DFT results

We ran r2SCAN on Na2Nb2O5Cl2 (I4/mmm) and found that its mh* (ab plane) is 1.1 m₀.
When Na2Zn2Si2O7 (Ama2) is calculated with r2SCAN, the hole effective mass along the c axis is 2.4 m₀, the hole mass along the b-axis is 7.3 m₀ and the mh* along a is 18 m₀.
When RbIrS2 (R3m) is calculated with r2SCAN, the mh* (ab plane) is 0.88 m₀ and the hole effective mass along the c axis is 1.9 m₀.
When C5H12CuN2O4 (P-1) is calculated with r2SCAN+rVV10, the hole mass 20° off [10−1] is 49 m₀.
We ran r2SCAN+U on CrV2O6 (Pc) and found that its hole eff. mass (8° from bc-plane normal) is 4.6 m₀, its hole mass along the b-axis is 8.1 m₀ and its hole mass 8° off the c-axis is 8.4 m₀.
We ran r2SCAN on Na2AuP (Cmcm) and found that its hole effective mass along the c axis is 0.38 m₀, its mh* along a is 0.68 m₀ and its hole mass along the b-axis is 1.4 m₀.
We ran r2SCAN+rVV10 on SiH4Se (Amm2) and found that its hole effective mass along the c axis is 0.84 m₀, its hole mass along the b-axis is 0.99 m₀ and its mh* along a is 4.1 m₀.
We ran r2SCAN+rVV10 on RbKH2Br4 (I422) and found that its mh* (ab plane) is 0.91 m₀ and its hole effective mass along the c axis is 15 m₀.
We ran r2SCAN+rVV10 on Bi3TeCl7 (P3m1) and found that its mh* (ab plane) is 3.7 m₀ and its hole effective mass along the c axis is 4.3 m₀.
When C22H20N4O6 (P-1) is calculated with r2SCAN+rVV10, the hole mass 10° off [1−10] is 22 m₀ and the mh* (9° from c*) is 42 m₀.
When LaPu2N4 (Cmc21) is calculated with r2SCAN, the hole mass along the b-axis is 1.7 m₀, the mh* along a is 3.7 m₀ and the hole effective mass along the c axis is 14 m₀.
We ran r2SCAN on Ra2Mg(BO3)2 (R-3m) and found that its mh* (ab plane) is 1.9 m₀ and its hole effective mass along the c axis is 11 m₀.